Task: estimate the DFT-PBEsol result for Fe₂IrAl₃ (P4/mmm).
Answer: total magnetic moment per atom 0.18 μB per atom

Task: estimate the DFT-r2SCAN result for AgCuV₂O₄ (P6̄m2).
Answer: total magnetic moment per atom 0.40 μB per atom

Q: What does r²SCAN+rVV10 give for ZrMn₂O₆ (P3̄1m) (pressurized to 7.5 GPa) (remark: not the ground state)?
A: The total magnetic moment per atom is 0.67 μB per atom.

Q: What does DFT-HSE06 give for Cs2MoF5 (P4/mmm) (remark: not the ground state)?
A: The total magnetic moment per atom is 0.38 μB per atom.

Task: estimate the rVV10 result for vanadium(IV) telluride (P6̄m2) (in the unit cell of MoTe₂).
Answer: total magnetic moment per atom 0.33 μB per atom

Task: estimate the DFT-r2SCAN result for Ni3In (P63/mmc) (+4.5% biaxial strain in the (11-20) plane).
Answer: total magnetic moment per atom 0.29 μB per atom

Q: What does DFT-r2SCAN give for MoCo₃ (I4/mmm)?
A: The total magnetic moment per atom is 0.57 μB per atom.

Task: estimate the DFT (LDA) result for MnFe₂Al₃ (P4/mmm).
Answer: total magnetic moment per atom 0.50 μB per atom

Task: estimate the DFT-r2SCAN result for Mn₃ZnC (Pm3̄m) ((110) plane strained biaxially by +2.4%, remaining dimensions unchanged).
Answer: total magnetic moment per atom 2.03 μB per atom
Measurements on unstrained Mn3ZnC (cubic perovskite, Pm-3m) find a saturation moment per atom of 0.942 μB (ferromagnetic cubic phase, extrapolated from 231 K).

Q: What does DFT-r2SCAN give for Pt₂NiGa (P4/mmm) ([001]–[100] shear strain: +2.25%)?
A: The total magnetic moment per atom is 0.22 μB per atom.

Task: estimate the DFT-PBEsol result for Zr₂TiAuN (P4/mmm) (in the unit cell of Zr₂VAuN).
Answer: total magnetic moment per atom 0.13 μB per atom

Q: What does HSE12 give for MnReIr₁₀ (C2/m)?
A: The total magnetic moment per atom is 0.29 μB per atom.

Q: What does DFT-PBEsol give for VMo₂S₅Se (P3m1)?
A: The total magnetic moment per atom is 0.08 μB per atom.

Task: estimate the DFT-r2SCAN result for Fe2Co (P-3m1).
Answer: total magnetic moment per atom 2.41 μB per atom

Q: What does rev-vdW-DF2 give for Sr₂FeCuO₆ (R3̄) (in the unit cell of Sr₂FeAuO₆)?
A: The total magnetic moment per atom is 0.37 μB per atom.

Task: estimate the DFT-PBEsol result for Sc₃CoPt₂ (P4/mmm).
Answer: total magnetic moment per atom 0.09 μB per atom

Task: estimate the DFT (LDA) result for VInSbF₆ (P3) (biaxially strained by -1% in the (0001) plane).
Answer: total magnetic moment per atom 0.33 μB per atom

Task: estimate the AM05 result for trimanganese silicide (Pm3̄m) (in the unit cell of Mn₃Ge).
Answer: total magnetic moment per atom 1.80 μB per atom

Task: estimate the DFT-PBEsol result for MoRuIrO₆ (P3m1) ((0001) plane strained biaxially by +1%, remaining dimensions unchanged).
Answer: total magnetic moment per atom 0.21 μB per atom

Task: estimate the mTASK result for TaCo (Pm3̄m) (remark: not the ground state).
Answer: total magnetic moment per atom 0.94 μB per atom

Q: What does PBE0-1/3 give for CsNdO₂ (R3̄m) (pressurized to 2 GPa)?
A: The total magnetic moment per atom is 0.75 μB per atom.

Q: What does DFT-r2SCAN give for Ir2CoNi (C2/m) (+1.5% uniaxial strain along [100], other dimensions held)?
A: The total magnetic moment per atom is 0.96 μB per atom.

Task: estimate the vdW-DF2 result for EuNiZnAl₂ (Fmm2).
Answer: total magnetic moment per atom 1.38 μB per atom

Q: What does LAK give for MgZrCo₄ (F4̄3m)?
A: The total magnetic moment per atom is 1.02 μB per atom.